Calculated properties

According to r2SCAN+D3(BJ), VWS4 (Cmm2) (in the WMoS4 lattice) has a density of states within about 0.2 eV of the Fermi energy of 0.434 states/eV per atom.
At the r²SCAN level, Al2AgS4 (P-42m) (+0.5% (001) biaxial strain) shows a unit-cell edge length a of 5.081 Å, a c-axis lattice parameter of 6.002 Å, a mass per unit volume of 3.109 g/cm3, a mean NN distance of 2.300 Å, a shortest Ag nearest-neighbour distance of 2.508 Å and a largest Ag–ligand distance in the first coordination shell of 2.508 Å.
At the r²SCAN level, Al3In4N2As5 (R3m) shows a density of states within about 0.4 eV of the Fermi energy of 0.079 states/eV per atom.
At the r²SCAN level, RuSbP (Pmn21) (remark: doubtful: the gap is so narrow that the bands may be inverted) shows a directional harmonic mean hole mass ⟨1/m_h*⟩⁻¹ of 0.795 m₀.
At the PET-OMat-S+D3(BJ) (machine-learned potential) level, ZnHg3S2Se2 (Cmm2) (uniaxial [100] strain of -3%) shows a volume per atom of 25.6 Å³ per atom.
At the DFT-LDA level, SbTeBr (P3m1) shows a median photon energy of the optical transitions of 3.035 eV.
According to GGA-PBE, Co5BeMg2B2 (P4/mbm) has an enthalpy of formation of -0.24 eV per atom.
According to GGA-PBEsol, MgHf4TiNi6 (Imm2) (+1% biaxial strain in the (001) plane, other dimensions held) has a density of states within about 0.4 eV of the Fermi energy of 0.792 states/eV per atom, an energy relative to the unstrained structure of 2.741 meV per atom and an avg. in-plane stress (+ = tension) of 3.153 GPa.
At the GGA-PBEsol level, Pb4Pd3 (C2/m) shows an enthalpy of formation of -0.23 eV per atom.
At the HSE level, CrNb3 (C2/m) shows a density of states within about 0.2 eV of the Fermi energy of 0.662 states/eV per atom and a ⟨v_F⟩ of 5.214 10⁵ m/s.
At the r2SCAN+rVV10 level, FeTl2Se2 (Ibam) (remark: not the ground state) shows a net magnetization of 0.80 μ_B/atom.
According to GW (G₀W₀@PBE), PbGe3O8 (C2/m) has a calculated min. direct gap of 1.504 eV.